First-principles data

Q: What does r2SCAN give for La2Zn2CrO7 (P-42_1m)?
A: The maximum site-projected spin moment is 1.860 μ_B.

Task: estimate the PBE result for Ca2Mn2N (P4/mmm) (biaxial ε_∥ = +0.5%, (001) plane) (remark: doubtful: differences from other cells or methods may come from unequal k-meshes, smearings or other settings).
Answer: maximum site-projected spin moment 3.246 μ_B